Relaxed structures from a DFT study of one impact of a neutral 25 eV Kr atom on Mo(110), with half a layer of O in threefold hollows (2×1); incident along the normal, on a line that passes 0.97 Å from Mo 0.1 Å below the top and 1.70 Å from Mo at the top

They can include metastable forms, forms that only their symmetry keeps from distorting, and reference structures, such as a clean host or a free molecule. Many lattices were held, and may come from another functional. Learned potentials proposed many of the starting structures, and made any amorphous part.

A slab after an impact (130 Mo and 13 O atoms), relaxed in RPBE with the first 26 atoms held:
143
Lattice="-9.076 10.2683 0 -6.3532 -12.8354 0 0 0 24" pbc="T T F"
Mo -9.076 -8.985 2
Mo -6.353 -8.985 2
Mo -9.984 -6.418 2
Mo -7.261 -6.418 2
Mo -4.538 -6.418 2
Mo -13.614 -3.851 2
Mo -10.891 -3.851 2
Mo -8.168 -3.851 2
Mo -5.446 -3.851 2
Mo -2.723 -3.851 2
Mo -14.522 -1.284 2
Mo -11.799 -1.284 2
Mo -9.076 -1.284 2
Mo -6.353 -1.284 2
Mo -3.63 -1.284 2
Mo -0.908 -1.284 2
Mo -12.706 1.284 2
Mo -9.984 1.284 2
Mo -7.261 1.283 2
Mo -4.538 1.283 2
Mo -1.815 1.283 2
Mo -10.891 3.851 2
Mo -8.168 3.851 2
Mo -5.446 3.851 2
Mo -9.076 6.418 2
Mo -6.353 6.418 2
Mo -7.256 -10.267 4.15
Mo -5.451 -0.002 4.149
Mo -8.166 -7.7 4.161
Mo -5.444 -7.707 4.157
Mo -11.795 -5.139 4.16
Mo -9.076 -5.137 4.155
Mo -6.35 -5.134 4.163
Mo -3.636 -5.139 4.158
Mo -12.705 -2.571 4.162
Mo -9.985 -2.567 4.16
Mo -7.261 -2.574 4.157
Mo -4.535 -2.564 4.155
Mo -1.816 -2.575 4.157
Mo -13.609 -0.004 4.168
Mo -10.892 -0.001 4.156
Mo -8.167 -0.005 4.162
Mo -2.719 -0.001 4.16
Mo -0.002 -0.002 4.158
Mo -11.796 2.569 4.155
Mo -9.074 2.562 4.162
Mo -6.35 2.567 4.154
Mo -3.629 2.562 4.159
Mo -9.978 5.133 4.157
Mo -7.257 5.135 4.152
Mo -4.534 5.131 4.159
Mo -8.166 7.706 4.151
Mo -9.071 -8.998 6.432
Mo -6.354 -8.981 6.447
Mo -9.982 -6.424 6.443
Mo -7.268 -6.413 6.435
Mo -4.528 -6.419 6.427
Mo -10.89 -3.861 6.445
Mo -5.447 -3.867 6.434
Mo -13.616 -3.847 6.434
Mo -8.175 -3.843 6.436
Mo -2.724 -3.838 6.428
Mo -14.532 -1.27 6.432
Mo -9.083 -1.276 6.434
Mo -6.348 -1.295 6.435
Mo -3.649 -1.28 6.422
Mo -0.903 -1.287 6.438
Mo -12.705 1.275 6.441
Mo -9.989 1.288 6.433
Mo -7.253 1.273 6.437
Mo -4.542 1.293 6.435
Mo -1.814 1.27 6.431
Mo -8.159 3.838 6.433
Mo -10.903 3.852 6.436
Mo -5.446 3.865 6.429
Mo -9.07 6.402 6.435
Mo -6.36 6.425 6.433
Mo -11.796 -1.293 6.45
Mo -7.26 -10.274 8.729
Mo -8.198 -7.696 8.717
Mo -5.457 -7.692 8.715
Mo -11.833 -5.108 8.706
Mo -9.097 -5.124 8.748
Mo -6.377 -5.114 8.694
Mo -3.65 -5.127 8.733
Mo -12.748 -2.552 8.706
Mo -7.286 -2.556 8.688
Mo -4.541 -2.563 8.737
Mo -1.855 -2.564 8.665
Mo -13.615 0.027 8.717
Mo -10.903 0.02 8.741
Mo -8.183 0.02 8.687
Mo -5.458 0.002 8.73
Mo -2.729 0.015 8.696
Mo -11.781 2.585 8.734
Mo -9.09 2.584 8.678
Mo -6.357 2.579 8.734
Mo -3.653 2.579 8.664
Mo -7.271 5.139 8.743
Mo -4.548 5.146 8.701
Mo -9.991 5.155 8.685
Mo -8.184 7.708 8.735
Mo -9.069 10.251 8.709
Mo -10.002 -2.56 8.75
Mo -6.397 -8.97 10.838
Mo -1.927 1.325 10.807
Mo -10.103 -6.336 10.898
Mo -4.609 -6.333 10.887
Mo -5.557 -3.758 10.94
Mo -11.872 -1.247 10.871
Mo -6.454 -1.229 10.903
Mo -1.018 -1.246 10.905
Mo -7.359 1.4 10.894
Mo -8.249 3.906 10.926
Mo -9.183 6.528 10.889
Mo -9.09 -8.975 10.958
Mo -7.246 -6.423 10.986
Mo -8.159 -3.884 10.979
Mo -2.706 -3.881 10.982
Mo -13.625 -3.84 11.01
Mo -11.012 -3.784 10.96
Mo -9.043 -1.316 10.986
Mo -3.617 -1.34 10.977
Mo -4.507 1.244 10.977
Mo -9.965 1.251 10.977
Mo -10.873 3.826 10.959
Mo -5.414 3.825 10.97
Mo -6.353 6.416 10.992
Mo -14.472 -1.227 11.097
Mo -12.796 1.399 11.07
O -8.681 -5.517 12.138
O -3.194 -5.503 12.143
O -9.577 -2.944 12.149
O -15.178 -2.789 12.146
O -10.492 -0.398 12.128
O -5.047 -0.384 12.128
O -5.899 2.192 12.132
O -6.843 4.768 12.135
O -5.085 -9.837 12.224
O -7.721 -8.066 12.154
O -4.131 -2.945 12.162
O -11.312 2.227 12.189
O -7.757 7.37 12.162
